{"compound": "Sr4CdTl3", "space_group": "I4/mmm", "method": "r²SCAN", "R at λ = 450 nm [%]": 63, "R at λ = 550 nm [%]": 55, "R at λ = 633 nm [%]": 69, "R at λ = 650 nm [%]": 70}
{"compound": "La3AuN", "space_group": "Cmcm", "method": "r2SCAN+rVV10", "theoretical band gap with SOC [eV]": 0.00}
{"compound": "DyTc2 intermetallic", "space_group": "P6_3/mmc, #194", "method": "r²SCAN", "remark": "elastically unstable", "C11 [GPa]": 187, "C12 [GPa]": 194, "C13 [GPa]": 149, "C33 [GPa]": 233, "C44 [GPa]": 4.0}
{"compound": "LaPu2O6", "space_group": "Immm", "method": "r²SCAN", "NN Pu–O separation [angstrom]": 2.28, "NN La–O separation [angstrom]": 2.45}
{"compound": "CaNiVO(PO4)2", "space_group": "Pnma, #62", "method": "r2SCAN+U", "⟨q_Bader⟩(Ca) [e]": 1.68, "⟨q_Bader⟩(Ni) [e]": 1.43, "⟨q_Bader⟩(V) [e]": 2.24, "⟨q_Bader⟩(P) [e]": 3.89, "⟨q_Bader⟩(O) [e]": -1.46}
{"compound": "ordered Rb0.5K1.5SO4", "space_group": "P-3m1, #164", "method": "HSE", "theoretical band gap Eg [eV]": 6.20}
{"compound": "Ba2Pd6ZnGe (barium palladium zinc germanide)", "space_group": "C2/m, #12", "method": "r²SCAN", "D(EF) [per eV per atom]": 0.29}
{"compound": "C14H4N4F6", "space_group": "P-1, #2", "method": "r2SCAN+rVV10 shifted to the HSE06 gap", "refractive index in the long-wavelength limit": 1.84, "high-frequency relative permittivity": 3.38, "n at 589 nm": 1.92, "static electronic birefringence": 0.631, "589 nm birefringence": 0.755, "Abbe's number": 12}
{"compound": "Li3RhF6 (lithium rhodium fluoride)", "space_group": "R-3, #148", "method": "HSE", "theoretical band gap Eg [eV]": 4.68}
{"compound": "LuNiSi2 (lutetium nickel silicide)", "space_group": "Cmcm, #63", "method": "r²SCAN", "C44 [GPa]": 89.3, "C55 [GPa]": 77.7, "C66 [GPa]": 75.0}
{"compound": "K2Pu2VS6 (potassium plutonium vanadium sulfide)", "space_group": "C2/m, #12", "method": "r2SCAN+rVV10", "average QTAIM atomic volume of K [Å3]": 21.6, "average QTAIM atomic volume of Pu [Å3]": 19.1, "average QTAIM atomic volume of V [Å3]": 10.7, "average QTAIM atomic volume of S [Å3]": 31.1}
{"compound": "SrAu2Ga3 intermetallic", "space_group": "C2/m, #12", "method": "r²SCAN", "⟨q_Bader⟩(Sr) [e]": 1.43, "⟨q_Bader⟩(Au) [e]": -1.14, "⟨q_Bader⟩(Ga) [e]": 0.28}
{"compound": "Rb2Pt(CN)4", "space_group": "Imma, #74", "method": "r²SCAN", "NN C–N separation [angstrom]": 1.16, "NN Pt–C separation [angstrom]": 1.98, "NN Rb–N separation [angstrom]": 2.99}
{"compound": "Y6P2Te3S", "space_group": "C2/m", "method": "r2SCAN+rVV10", "Y-4d N(EF) per eV per Y atom": 0.61, "P-3p N(EF) per eV per P atom": 0.069, "Te-5s N(EF) per eV per Te atom": 0.005, "Te-5p N(EF) per eV per Te atom": 0.087, "S-3p N(EF) per eV per S atom": 0.043}
{"compound": "C16H13NO", "space_group": "P-1, #2", "method": "r2SCAN+rVV10 shifted to the HSE06 gap", "index of refraction at 39° to the a-axis for a wavelength of 589 nm": 1.60, "589 nm refractive index along an indicatrix axis inclined at 32° to b": 2.08, "n(589 nm) at 23° from c": 2.59}
{"compound": "Sr3La3YTe8", "space_group": "R-3m", "method": "r2SCAN+rVV10", "D(EF) [per eV per atom]": 0.35}
{"compound": "Ag12ZnAl3 intermetallic", "space_group": "P4/mmm, #123", "method": "r²SCAN", "ρλ along the worst axis [×10⁻¹⁶ Ω m²]": 11.1}
{"compound": "RbTiICl4", "space_group": "C2/m, #12", "method": "r2SCAN+rVV10", "E_f [eV atom⁻¹]": -1.82}
{"compound": "Nb2CoSi2 (niobium cobalt silicide)", "space_group": "C2/m, #12", "method": "r²SCAN", "volume per atom [Å3/atom]": 14.2}
{"compound": "CsSbSe2", "space_group": "P21/c", "method": "r2SCAN+rVV10 shifted to the HSE06 gap", "theoretical offset of the absorption onset above the band gap [eV]": 0.30, "direct absorption edge (α = 10 μm⁻¹) [eV]": 2.60, "direct absorption coefficient at 589 nm [per μm]": 0.00, "ideal solar cell efficiency η (thickness L = 0.5 μm, direct absorption) [%]": 15.2}
{"compound": "K2RuONCl5", "space_group": "Pnma, #62", "method": "r²SCAN", "electron effective mass along a [m_0]": 5.5, "electron effective mass along [001] [m_0]": 5.6, "electron effective mass me* along the b direction [m_0]": 13}
{"compound": "Mg2MnTiN4 (magnesium manganese titanium nitride)", "space_group": "P2/m, #10", "method": "r²SCAN", "effective mass of holes at 3° to the a-axis [m_0]": 0.44, "effective hole mass parallel to b [m_0]": 0.80, "hole effective mass at 3° from the normal to the ab plane [m_0]": 2.2}
{"compound": "YPd2Ag intermetallic", "space_group": "Fm-3m, #225", "method": "r²SCAN", "⟨q_Bader⟩(Y) [e]": 1.77, "⟨q_Bader⟩(Pd) [e]": -0.76, "⟨q_Bader⟩(Ag) [e]": -0.24}
{"compound": "Ca8Mg2Ga intermetallic", "space_group": "C2/m, #12", "method": "r²SCAN", "C11 [GPa]": 32.5, "C12 [GPa]": 14.4, "C13 [GPa]": 16.5, "C22 [GPa]": 38.0, "C23 [GPa]": 18.0, "C33 [GPa]": 36.4}